Os2PaSi2 (space group I4/mmm, No. 139) / the free ion's multiplets / theoretical free-ion effective moment per f ion at 300 K: 2.5 μ_B
Na2PdTe2 (space group Immm) / HSE06 / atomic volume: 27.5 Å³ per atom
monoclinic barium bismuthate (space group C2/m, No. 12) / HSE06 / calculated band gap E_g: 0.69 eV
Ba2LuNbO6 (space group Fm-3m) / r²SCANh / atomic volume: 14.7 Å³ per atom
K2CrCl4 (potassium tetrachlorochromate(II)) (space group Cmce, No. 64) / r²SCAN+rVV10 / atomic volume: 26.6 Å³ per atom
VAgOF5 (space group P4, No. 75) / r²SCAN+U+rVV10 / calculated band gap E_g: 0.76 eV
Na3Ni4O10 (space group Cm, No. 8) / r2SCAN / atomic volume: 15.1 Å³ per atom
U3BaCs4O12 (space group I-4m2, No. 119) / HSE06 / calculated smallest direct band-gap energy E_g,dir: 3.74 eV
FeAgKSe2 (space group I-4m2, No. 119) / r2SCAN / formation energy per atom: -0.60 eV per atom
PdMnAc2O6 (space group Fm-3m, No. 225) / r²SCAN+U / atomic volume: 12.9 Å³ per atom
Ni3CuO4 (space group Cmmm, No. 65) / r²SCAN+U / formation energy per atom: -1.09 eV per atom
Ba5Te4Se (space group I4/m) / r²SCAN+rVV10 / formation energy per atom: -2.16 eV per atom
AgMnF3 (space group Imma) / r²SCAN+U / net magnetization: 0.00 μB/atom
Zr5Os4Cu (space group P4/nmm) / r2SCAN / elastic shear modulus: 88 GPa / Young's modulus (Y): 229 GPa
CsOH (cesium hydroxide) (space group Cmc21, No. 36) / r²SCAN+rVV10 / theoretical density: 4.66 g/cm³ / energy above the convex hull of competing phases: -172 meV atom⁻¹ / cohesive energy (E_coh): 3.45 eV per atom
B5PS4 (space group P3m1, No. 156) / HSE06 / calculated band gap E_g: 1.85 eV